compound  case  theory  remark  difference in gas-referenced transition-state energy between the covered and clean surfaces (covered − clean) [eV]
the reaction Ru(cyclo[CH2CHCHCHCHCH])* → Ru* + cyclo[CH2CHCHCHCHCH]* on Ru(0001) precovered with 3.9 CO per nm²  1.02 nm² cell  rev-vdW-DF2  this method missed its lab check on clean surfaces' barriers; the clean surface's value is doubtful; DFT didn't follow the whole path; it binds differently on the clean surface  0.02
the reaction CH3OH* → CH3O* + H* on Ir(111) precovered with 1.9 (EtCp) per nm²  1.61 nm² cell  optB88-vdW//rev-vdW-DF2  the same calculation in rev-vdW-DF2 missed its lab check on clean surfaces' barriers; it binds differently on the clean surface; the clean surface's cell may differ in width  0.02
decomposition CH3OH* → CH3* + OH* at 1.7 (Cp) nm⁻² precoverage on Rh(211)  1.78 nm² cell  rev-vdW-DF2  this method missed its lab check on clean surfaces' barriers; the layer rearranges into a higher form than its reference, and a lower one may exist; the search may have missed a lower arrangement of the layer; the clean surface's cell may differ in width  0.36
elementary step MoF6* → MoF5* + F* on CO-covered Mo(110) with 10.7 preadsorbed CO per nm²  1.12 nm² cell  r²SCAN+rVV10//rev-vdW-DF2  the same calculation in rev-vdW-DF2 missed its lab check on clean surfaces' barriers; it binds differently on the clean surface; the clean surface's value is doubtful  2.04
reaction Ni(tmeda)Cl2* → NiCl2* + tmeda* on Al/Ni-terminated NiAl(110) precovered with 7.3 CH3 per nm²  1.64 nm² cell, tmeda: tetramethylethylenediamine  RPBE//rev-vdW-DF2  the clean surface's value is doubtful; DFT didn't follow the whole path; may be bound too weakly, as this method favours another spin; it binds differently on the clean surface  1.36
the reaction CH2CHCHN(CH2)CH2* → CH2NCH2* + CH2CHCH* on Si-terminated NiSi2(111) precovered with 7.8 O per nm²  1.15 nm² cell  r²SCAN+rVV10//rev-vdW-DF2  the same calculation in rev-vdW-DF2 missed its lab check on clean surfaces' barriers; the layer has a lower arrangement that the search missed; the surface itself rearranges; counts from the reactant's rearranged layer; the search may have missed a lower arrangement of the layer; may include a further rebuilding of the surface  0.07
reaction SiH3N(CH3)2* → N(CH3)2* + SiH3* on Si-terminated IrSi(011) (axes b < a < c) precovered with 3.8 N(CH3)2 per nm²  1.57 nm² cell  rev-vdW-DF2  this method missed its lab check on clean surfaces' barriers; the layer rearranges into a higher form than its reference, and a lower one may exist; only an estimate, as no saddle converged; the clean surface's value is doubtful  1.04
reaction H2* → 2 H* on Cl-precovered (9.2 nm⁻²), Si-terminated TaSi2(10-12)  1.53 nm² cell  RPBE//rev-vdW-DF2  the layer has a lower arrangement that the search missed; the surface itself rearranges; counts from the reactant's rearranged layer; the top may be too high, as its layer is in a higher form than the reactant's; may include a further rebuilding of the surface; the layer is metastable; getting through the layer probably has a higher barrier; the clean surface's value is doubtful; it binds differently on the clean surface  -0.02
elementary step MoO2Cl* → MoO2* + Cl* on the Si termination of Mo3Si(110) at 8.9 nm⁻² O precoverage  1.35 nm² cell  r²SCAN+rVV10//rev-vdW-DF2  the same calculation in rev-vdW-DF2 missed its lab check on clean surfaces' barriers; the layer has a lower arrangement that the search missed; the surface itself rearranges; the layer rearranges into a higher form than its reference, and a lower one may exist  0.50
the reaction WOCl4* → WOCl3* + Cl* on Si-terminated tetragonal WSi2(112) precovered with 5.6 I per nm²  1.24 nm² cell  r²SCAN+rVV10//rev-vdW-DF2  the same calculation in rev-vdW-DF2 missed its lab check on clean surfaces' barriers; the layer has a lower arrangement that the search missed; the barrier may be too high, as the path starts above the reactants' lowest state; the saddle has no imaginary mode on a rigid slab; the surface itself rearranges; the layer rearranges into a higher form than its reference, and a lower one may exist; may include a further rebuilding of the surface; it binds differently on the clean surface; the clean surface's value is doubtful  2.02
reaction Co(acac)2* → Co(CH3C(O)CHC(CH2)O)(acac)* + H* on Si-terminated CoSi2(111) precovered with 2.7 acac per nm²  1.49 nm² cell, acac: acetylacetonate  RPBE//rev-vdW-DF2  the barrier may be far too high, as the path may not begin at the reactant's lowest pose; the surface itself rearranges; the layer rearranges into a higher form than its reference, and a lower one may exist; the search may have missed a lower arrangement of the layer; it binds differently on the clean surface  1.83
reaction Ni(EtCp)2* → Ni(EtCp)* + (EtCp)* on Ni/Si-terminated NiSi(111) precovered with 2.6 H per nm²  1.54 nm² cell  optB88-vdW//rev-vdW-DF2  the same calculation in rev-vdW-DF2 missed its lab check on clean surfaces' barriers; DFT didn't follow the whole path; the clean surface's value is doubtful  0.92
the reaction Ru(tmm)(CO)3* → Ru(CO)3* + tmm* on Al-terminated RuAl(100) precovered with 16.1 H per nm²  1.61 nm² cell, tmm: trimethylenemethane  RPBE//rev-vdW-DF2  DFT didn't follow the whole path; the clean surface's value is doubtful; it binds differently on the clean surface  -0.27